removal of one chlorine atom from an isolated WO$_2$Cl$_2$ molecule to leave WO$_2$Cl; B2GP-PLYP-D3(BJ)//ωB97X-D3(BJ) (remark: not checked against measurements); dissociation energy at 0 K 4.72 eV
the gas-phase dissociation ClOF → ClF + O; ωB97M-V//ωB97X-D3(BJ) (remark: not checked against measurements); dissociation energy at 0 K 1.67 eV
gas-phase dissociation BH(OtBu) → BH + OtBu; CCSD(T)//ωB97X-D3(BJ) (remark: not checked against measurements); dissociation energy at 0 K 5.07 eV
the gas-phase dissociation SiH2(OH) → SiH(OH) + H; B2GP-PLYP-D3(BJ)//ωB97X-D3(BJ) (remark: not checked against measurements); dissociation energy at 0 K 2.37 eV
removal of one bromine atom from an isolated SiOClBr molecule to leave SiOCl; CCSD(T)//ωB97X-D3(BJ) (remark: not checked against measurements); dissociation energy at 0 K 3.58 eV
removal of one hydrogen atom from an isolated HCN molecule to leave CN, parent molecule: hydrogen cyanide; r²SCAN-D4//ωB97X-D3(BJ) (remark: not checked against measurements); dissociation energy at 0 K 5.31 eV
the gas-phase dissociation Mo(C6H6)(CO)3 → Mo(C6H6)(CO)2 + CO; ωB97M-V//ωB97X-D3(BJ) (remark: not checked against measurements); dissociation energy at 0 K 2.05 eV
removal of one hydrogen atom from an isolated TiHF$_3$ molecule to leave TiF$_3$; ωB97M-V//ωB97X-D3(BJ) (remark: not checked against measurements); dissociation energy at 0 K 2.31 eV
the gas-phase dissociation CoH2Cl → CoHCl + H; B2GP-PLYP-D3(BJ)//ωB97X-D3(BJ) (remark: not checked against measurements; a ground state's spin is unsure; a species has a lower, rearranged form); dissociation energy at 0 K 0.87 eV
the gas-phase dissociation SnFBr → SnBr + F; B2GP-PLYP-D3(BJ)//ωB97X-D3(BJ) (remark: not checked against measurements); dissociation energy at 0 K 5.01 eV
removal of one hydrogen atom from an isolated C$_2$H$_5$I molecule to leave CH$_3$CHI, parent molecule: iodoethane; ωB97M-V//ωB97X-D3(BJ) (remark: not checked against measurements); dissociation energy at 0 K 4.17 eV
removal of one fluorine atom from an isolated GeF(OH)$_3$ molecule to leave Ge(OH)$_3$; B2GP-PLYP-D3(BJ)//ωB97X-D3(BJ) (remark: not checked against measurements); dissociation energy at 0 K 5.48 eV